Computed values

We ran RPBE on BaSrSnTiO6 (F-43m) and found that its mean electron mass is 0.47 m_e.
We ran vdW-DF-cx on an ultrathin sheet of CdPbTe₂ (R3m) (3-layer stack) (remark: doubtful) and found that its electron affinity is 4.7 eV.
We ran MACE-MPA-0 (machine-learned potential) on NiCoW₂ (Pmmm) and found that its shear modulus (Hill average) is 104.8 GPa, its Young's modulus (Hill average) is 281.0 GPa, its Poisson's ratio (Hill average) is 0.341, its longitudinal speed of sound in a polycrystal is 5.343 km/s, its transverse speed of sound in a polycrystal is 2.624 km/s and its elastic Debye temperature is 370.8 K.
When an ultrathin sheet of HfSSe is calculated with GGA-PBEsol, the ionization energy is 5.7 eV.